r2SCAN+rVV10 run on (2×1)-reconstructed Si0.25Ge0.75(001) surface terminated with hydrogen except at the reaction site, band of the symmetric Si-B stretch of BH2 bonded to two Si (one mode per cell) at the reacting site after the step B2H6(g) → BH3* + BH3(g) (at the two atoms of one dimer (bare Si and bare Si)), 2.5 nm² per periodic cell (remark: the product may have lower forms) finished: harmonic vibrational frequency = 599 cm^-1
HSE06 on r2SCAN geometries run on amorphous ternary oxide containing indium and gallium in a mole ratio of 3 to 1, In atom (bonded to 6 O; 3.54 Å from the defect) at an O vacancy holding one H (charge +1; as H on metal; the missing O was bonded to 3 In and 1 Ga; nearest metals Ga at 2.0 Å, In at 2.1 Å, In at 2.2 Å, In at 2.4 Å and In at 3.6 Å) (remark: such values missed their lab check, which had only other elements; a learned potential made the glass; the sign means little, as η is near 1) finished: ¹¹⁵In quadrupolar coupling constant C_Q = 225 MHz
harmonic transition-state theory on optB88-vdW//rev-vdW-DF2 run on the reaction SiH3CH3* → CH3* + SiH3* on Si-terminated PtSi(011) (axes b < a < c) precovered with 4.4 PF3 per nm², 1.58 nm² cell (remark: the same calculation in rev-vdW-DF2 missed its lab check on clean surfaces' barriers; counts from the reactant's rearranged layer; the search may have missed a lower arrangement of the layer) finished: log₁₀ of the reaction probability per gas-surface collision at 300 °C, without blocking by the layer = -12.3
r2SCAN+rVV10 run on bare rutile SnO2(110), etch step *Sn + *OH + HCl(g) → *Sn-Cl + H2O(g) (HCl turning OH into H2O; once the site has reacted with 1 HCl), 1.29 nm² cell (remark: sensitive to the slab's thickness) finished: highest occupied level of the slab relative to the vacuum level before reaction = -7.82 eV, slab LUMO energy vs. vacuum before the reaction step = -6.39 eV, highest occupied energy level of the slab relative to vacuum after the reaction step and removal of any gaseous product = -8.19 eV, lowest unoccupied energy level of the slab relative to vacuum after the reaction step and removal of any gaseous product = -6.84 eV